Simulation summary

| Compound | Symmetry | System | Functional | Result |
|---|---|---|---|---|
| TiPt<sub>2</sub>Cu | I4/mmm, #139 | - | HSE | DOS within ~0.2 eV of E<sub>F</sub> 0.353 states/eV per atom; average band velocity magnitude at E<sub>F</sub> 6.066 10⁵ m/s; VRH shear modulus G 98.07 GPa; aggregate Young's modulus Y (VRH) 257.0 GPa; c<sub>11</sub> 303.9 GPa; c<sub>12</sub> 188.1 GPa |
| B1 ZnSe | - | +3% (001) biaxial strain, out-of-plane dimension fixed | GGA-PBEsol | DOS within ~0.2 eV of E<sub>F</sub> 0.374 states/eV per atom; average band velocity magnitude at E<sub>F</sub> 4.606 10⁵ m/s; E<sub>strained</sub> − E<sub>unstrained</sub> 17.68 meV/atom; average in-plane stress (tensile positive) 4.723 GPa |